- rock-salt samarium monotelluride, 4f in valence: PBEsol+U spin moment per Sm atom 5.89 Bohr magnetons
- α-samarium (space group R-3m): rev-vdW-DF2 (remark: 4f moments left out) spin moment per Sm atom 0.00 Bohr magnetons [observed: ordered moment 0.1 μB (rhombohedral, for Sm)]